Simulation summary

Q: What does PBEsol give for Cu in the Σ11 (332) symmetric grain boundary with a [11̄0] tilt axis in bcc Mo (1.07 solute atoms/nm²) (remark: the same calculation in r2SCAN missed its lab check)?
A: The solute segregation energy from its most stable site in bulk Mo to the most favourable segregation site (negative for exothermic segregation) is -0.96 eV.